{"formula": "TiTaSiGe", "sg": "Pmmm", "case": "-1% biaxial strain in the (001) plane", "xc": "rev-vdW-DF2", "volume [Å³ per atom]": 15.8}